First-principles data

At the DFT-PBEsol level, trigonal EuMn₂Bi₂ (No. 164) (remark: not the ground state) shows a formation enthalpy of 0.09 eV/atom.